{"compound": "L12 Rh3V", "system": "Mo_Rh, 1 of 24 replaced", "method": "OFR2", "remark": "doubtful: it includes the strain energy of another functional's geometry", "substitution energy [eV]": 0.66}